Calculated properties

Task: estimate the PBEsol ΔSCF on r²SCAN+rVV10 geometries result for a surface O atom (bonded to 3 Al, and to Ta of the adsorbate; level with the adsorbate-free surface's top heavy atom; one of 3 alike) beside intact adsorbed TaF5 on clean α-Al2O3(0001) surface (areal coverage of 0.73 per square nanometer) (remark: its lab check passed, but had no case like this).
Answer: O 1s binding energy (referenced to the vacuum level of the adsorbate-free surface, calibrated to one measured line) 536.50 eV and O 1s binding energy shift relative to the substrate peak 1.03 eV

Task: estimate the r²SCAN+rVV10 result for the band of the O-H stretch of hydrogen-bonded OH bonded to two Hf (the lower in wavenumber of 2 such; one mode per cell) at the reacting site after the step O-H* + MoF6 → O-MoF5* + HF on hydroxylated monoclinic HfO2(-111), with 2.3 terminal OH and 2.3 bridging OH per nm² (1.3 nm² cell) (remark: not checked against measurements; other bonds also changed, which the equation doesn't show; the product may have lower forms).
Answer: IR intensity per cell with the field normal to the surface 30 km/mol

Task: estimate the optB86b-vdW on r²SCAN geometries result for lithium on the iridium site in iridium monosilicide in No. 62 (remark: not checked against measurements).
Answer: defect formation energy of dissolved Li, chemical potentials fixed by bulk Li and bulk Ir 0.34 eV

Task: estimate the BEEF-vdW on rev-vdW-DF2 geometries result for an ordered monolayer of the phosphonic acid C11H25O4P (R-PO(OH)2 → RPO3H* + ½ H2, R = 11-hydroxyundecyl) on bare Al(111) (4.84 molecules per nm², 1 per cell) (remark: not checked against measurements).
Answer: bare-substrate work function 4.32 eV

Task: estimate the GGA-PBEsol result for the band of the skeletal bend at Si bonded to C, N and two O (mixed with the skeletal bend at C bonded to two C and Si; skeletal bend at CH bonded to two C; the 2nd highest in wavenumber of 3 such; one mode per cell) at the reacting site after the step N-H* + SiPh(OMe)3 → N-SiPh(OMe)2* + MeOH on β-Si3N4(0001) with 6.0 NH2/nm² and 6.0 NH/nm² (simulation cell of 1.5 nm²) (remark: not checked against measurements; the product may have lower forms; less sure, as it couples to atoms that were held).
Answer: IR intensity per cell with the field normal to the surface 28 km/mol

Task: estimate the r²SCAN + Kubo-Greenwood on PBEsol geometries result for randomly distributed substitutional Ta on Ir sites in iridium in No. 225 (defect-to-lattice-site ratio 12.0:100, frozen ions, orientationally averaged) (remark: spin-orbit coupling, which is left out, would probably raise it).
Answer: residual resistivity ρ_0 39.1 μΩ cm and residual electrical resistivity normalized by defect concentration 3.3 μΩ cm per % of sites

Task: estimate the ωB97M-V/SMD//B3LYP-D4 with no outer waters result for [WO(OH)3(H2O)2](aq) + C6H8O7 ⇌ [WO(C6H6O7)(OH)(H2O)](aq) + 3 H2O (ligand, in any protonation state: citrate) (remark: not checked against measurements, and ωB97M-V/SMD's mean absolute error on binding constants is 9.3 log units).
Answer: log K_eq at 25 °C 7.7 and standard reaction Gibbs energy at 25 °C -44.2 kJ/mol

Q: What does PBEsol on rescaled r²SCAN geometries give for an interstitial carbon atom in tantalum(III) nitride in No. 189 (another low site, C takes a site of N and pushes that atom out, C next to 5 Ta, host N displaced off the lattice sites, 0.02 Å from the nearest ideal N site, displaced host atom 3.9 Å away) (remark: not checked against measurements; the lowest interstitial has a host atom off its site, which may take a high barrier to reach)?
A: The relative energy above the r2SCAN lowest-energy site, where C has 5 Ta nearest neighbors and host N atoms are relaxed off their lattice sites, no ZPE is 0.05 eV.

Task: estimate the optB88-vdW//rev-vdW-DF2 result for the reaction MoHCp(CO)3* + H* → MoH(CO)3* + CpH* on Mo(110) precovered with 11.4 H per nm² (1.75 nm² cell) (remark: the same calculation in rev-vdW-DF2 missed its lab check on clean surfaces' barriers; the barrier may be far too high, as the path may not begin at the reactant's lowest pose; the path's real top is probably higher; only an estimate, as no saddle converged; the clean surface's cell may differ in width; the clean surface's value is doubtful).
Answer: ΔΔE_TS (covered − clean, each vs. gas phase) 1.44 eV

Q: What does r²SCAN on HSE06 geometries give for a defect pair of sulfur on the nitrogen site and a nitrogen-site vacancy in wurtzite gallium mononitride (charge +1, spin 1/2, about C1 symmetry, nucleus: N with 4 Ga at 1.93 to 1.95 Å, 1.93 Å from the atom with the most spin)?
A: The ¹⁴N nuclear quadrupole coupling constant is 0.28 MHz and the site spin magnetisation (Voronoi-cell integration) is 0.065 electrons.

Q: What does r²SCAN on r²SCAN+rVV10 geometries give for the reaction Si-Si + NH3 → Si-NH2 + H-Si of one molecule with one Si-Si bond in amorphous SiOₓ with x = 1.75 (modelled as Si40O70) (at one 2.37 Å bond picked for a low transition state, with the attacked Si bonded to 3 O and 1 Si, and the leaving Si to 3 O and 1 Si at angles of 107°, 110° and 112° to the bond) (remark: the same calculation in r2SCAN+rVV10 missed its lab check on reaction energies; the glass is a bond-switching model)?
A: The overall reaction energy from the free gas molecule and guest-free glass to the product (negative if downhill) is -0.49 eV.

Q: What does RPBE//rev-vdW-DF2 give for TaCl5* on Al-terminated Al3Ta(110) precovered with 17.2 Al*/nm² (A = 1.4 nm²) (remark: the same calculation in rev-vdW-DF2 missed its lab check on clean surfaces; an adsorbed state may be short-lived)?
A: The E_ad (negative = bound) is 0.24 eV and the change in E_ads with respect to the pristine surface (positive = less strongly bound) is 1.16 eV.